Simulation summary

[HSE06 on r2SCAN geometries] a-InGaZnO4 (cooling rate 3 K/ps), Ga atom (bonded to 4 O; 2.69 Å from the defect) at interstitial H (charge -1; as a hydroxyl; nearest metals Ga at 2.4 Å, In at 2.7 Å, Ga at 2.7 Å, In at 2.9 Å and Ga at 3.2 Å) (remark: such values missed their lab check; a learned potential made the glass; it may ionize in a larger cell; metals trap two of the electrons, and in HSE06 such forms are almost never as stable as charge +1): gallium-71 quadrupolar coupling C_Q = 12.4 MHz
[HSE06] monoclinic HfO2 [P21/c], Os on Hf's site, in its lowest form at each charge (remark: not checked against measurements): relaxation volume ΔV_rel of the +1 charge state, Fermi energy at the valence band edge = -1.7 Å3, relaxation volume at charge +1, Fermi level at the bottom of the conduction band = -1.6 Å3
[r2SCAN+rVV10] Si2Cl6 on the bare p(2×2)-reconstructed Si(100) surface with buckled dimers, 0.85 intact molecules per nm² (remark: at best metastable, as a reacted form is lower in r2SCAN+rVV10): adsorbate net charge from Bader analysis = -0.83 e, change in vacuum level on adsorption = 0.28 eV
[r2SCAN+rVV10] clean Mo(110), H2O adsorbed on a full inhibitor layer of 3-hexyne (bound by hexyne → C6H9* + ½ H2; 3.3 per nm²), slab cell with a surface area of 1.54 nm²: adsorption-induced change in cell dipole moment, positive with the positive end outward = -0.02 e Å, change in work function upon adsorption = 0.02 eV, ZPE correction to the adsorption energy = 0.09 eV, harmonic-limit adsorption entropy at 250 °C, 1 bar = -158 J/(mol K)
[CCSD(T)//ωB97X-D3(BJ)] Ta–I bond in gas-phase TaI (remark: not checked against measurements; includes a large, rough spin-orbit shift; a ground state's spin is unsure; an atom's spin-orbit lowering may be too small): bond dissociation energy at 0 K = 2.29 eV
[HSE06 ΔSCF on r2SCAN+rVV10 geometries] α-cristobalite SiO2(101) surface with 4.9 single silanol groups per nm², Al atom (bonded to 3 O, and to O of the surface) of intact adsorbed Al(OiPr)3, coverage 0.61 × 10¹⁴ cm⁻² (remark: not checked against measurements): core-level Al 2p3/2 binding-energy shift (relative to Al bonded to 3 O in gaseous Al(OiPr)3) = -0.43 eV
[a mean-field microkinetic model on r2SCAN+rVV10//rev-vdW-DF2 (worse than guessing on published processes)] Ru growth on Ru(0001) by thermal ALD with EBBDRu followed by H2, doses: 10 Pa for 2 s then 100 Pa for 10 s, with 5 s purges, PhEt: ethylbenzene (remark: this model missed its lab check; the precursor already loosens a ligand as it lands; the model has no sink for the precursor's carbon, so any that stays limits growth): T_low of the atomic layer deposition window, scanned from 50 to 400 °C = 400 °C
[rev-vdW-DF2] reaction MoI* + H* → Mo* + HI* on Mo/N-terminated β-Mo2N(001) (remark: this method puts whole depositions too far uphill): reaction energy with each species adsorbed separately = 2.21 eV
[RPBE//r2SCAN+rVV10] initially bare Al(100), after adsorbing 6.3 F per nm², reaction F(g) → F(surface), 1.27 nm² cell (remark: r2SCAN+rVV10 missed its lab check; a rebuilt layer, which a real surface needn't reach): coverage-averaged reaction energy, 0 → this coverage = -5.16 eV
[ωB97M-V/SMD//B3LYP-D4] the aqueous cleavage of the Si-O bond of SiF3-OSi(OH)3 (a cluster model of SiO2) by two HF, 3 further explicit waters, etchant at 1 mol/L, its parts already together, associative path (remark: this method missed its lab check): largest free energy barrier at 25 °C measured from the reactants or any preceding minimum = 39.1 kJ/mol, decadic logarithm of the Eyring–Polanyi rate per bond in s⁻¹ at 25 °C with the pre-formed etchant complex at 1 mol dm⁻³ = 5.9
[HSE06 ΔSCF on r2SCAN+rVV10 geometries] amorphous Al2O3 with 7.2 OH per nm², F atom (in a molecule with no bond to the surface; bonded to S; F-S 1.55 Å; one of 2 alike) of intact adsorbed SF4, coverage 0.90 per nm² (remark: its lab check passed, but had no case like this; one small patch, and a learned potential made the glass; the surface is metastable, as it has a lower form; partly dissociated, with a bond stretched by over 18%; at best metastable, as a reacted form is lower; less sure, as electrons probably drifted into a level that the hole pulls down): F 1s binding energy (referenced to the vacuum level of the adsorbate-free surface, calibrated to one measured line) = 694.81 eV
[B2GP-PLYP-D3(BJ)//ωB97X-D3(BJ)] dissociative attachment process e + WSF4 → S + WF4⁻ in the gas phase (remark: not checked against measurements): minimum energy thermochemically required for the reaction at 0 K = 3.14 eV
[harmonic transition-state theory on optB88-vdW//rev-vdW-DF2] loss of one H atom from adsorbed CH3O to the Ni/Si-terminated NiSi(111) surface, leaving HCHO* and H* (remark: the same calculation in rev-vdW-DF2 missed its lab check on barriers): log₁₀ of the forward rate constant kf (s⁻¹) at 200 °C = -3.8, log₁₀ of the forward rate constant kf (s⁻¹) at 300 °C = -1.0, log₁₀ of the forward rate constant kf (s⁻¹) at 400 °C = 0.9, log10(k_rev/s⁻¹) at 300 °C, per site at unit coverages = -1.7